First-principles data

[r²SCAN+rVV10] bare (010) surface of NiSi (space group Pnma, b < a and b < c), surface Ni atom (bonded to 4 Si, and to Cl and Zr of the adsorbate; level with the adsorbate-free surface's top heavy atom; one of 2 alike) beside intact adsorbed ZrCl4, surface concentration Γ = 0.89 nm⁻² (remark: the thin slab distorts; the surface is metastable, as it has a lower form; a bond of the surface opens): minimum Ni–Si bond length = 2.28 Å, longest Ni-Si bond distance = 2.49 Å, Ni–Cl bond length to the adsorbate = 2.29 Å, Ni–Zr bond length to the adsorbate = 3.01 Å